First-principles data

Ba<sub>4</sub>Zr<sub>5</sub>O<sub>14</sub> (Cmmm); diffusion Monte Carlo on cohesion (with LDA's fixed nodes); DMC atomization energy per atom: 6.89 eV atom⁻¹
LiBO<sub>2</sub> (Pna2<sub>1</sub>); diffusion Monte Carlo on cohesion (with LDA's fixed nodes); DMC atomization energy per atom: 5.95 eV atom⁻¹
cubic perovskite CsPbF<sub>3</sub>; diffusion Monte Carlo on cohesion (with LDA's fixed nodes); DMC atomization energy per atom: 3.92 eV atom⁻¹
RbIO4 (I41/a); diffusion Monte Carlo on cohesion (with LDA's fixed nodes); DMC atomization energy per atom: 2.89 eV atom⁻¹
Mg<sub>2</sub>TeO<sub>5</sub> (C2/c); diffusion Monte Carlo on cohesion (with LDA's fixed nodes); DMC atomization energy per atom: 4.40 eV atom⁻¹
Na<sub>2</sub>MgCl<sub>4</sub> (Pbam); diffusion Monte Carlo on cohesion (with LDA's fixed nodes); DMC atomization energy per atom: 3.46 eV atom⁻¹
MgBe3C2 (P4/nmm); diffusion Monte Carlo on cohesion (with LDA's fixed nodes); DMC atomization energy per atom: 4.56 eV atom⁻¹
PbSb2O6-type CaSb2O6 (P-31m); diffusion Monte Carlo on cohesion (with LDA's fixed nodes); DMC atomization energy per atom: 4.81 eV atom⁻¹
Be<sub>5</sub>As<sub>2</sub>Se<sub>2</sub> (P-4m2); diffusion Monte Carlo on cohesion (with LDA's fixed nodes); DMC atomization energy per atom: 3.61 eV atom⁻¹
SbSeI (Pnma); diffusion Monte Carlo on cohesion (with LDA's fixed nodes); DMC atomization energy per atom: 2.50 eV atom⁻¹
BaAs<sub>2</sub>O<sub>6</sub> (P-31m); diffusion Monte Carlo on cohesion (with LDA's fixed nodes); DMC atomization energy per atom: 4.71 eV atom⁻¹
LiBaF3 (Pm-3m); diffusion Monte Carlo on cohesion (with LDA's fixed nodes); DMC atomization energy per atom: 5.04 eV atom⁻¹
Br (Cmce); diffusion Monte Carlo on cohesion (with LDA's fixed nodes); DMC atomization energy per atom: 1.35 eV atom⁻¹; vs experiment: cohesive energy = 1.222 eV per atom (solid, 0 K)
Sr<sub>2</sub>OI<sub>2</sub> (Ibam); diffusion Monte Carlo on cohesion (with LDA's fixed nodes); DMC atomization energy per atom: 4.20 eV atom⁻¹
IF7 (Aea2); diffusion Monte Carlo on cohesion (with LDA's fixed nodes); DMC atomization energy per atom: 2.24 eV atom⁻¹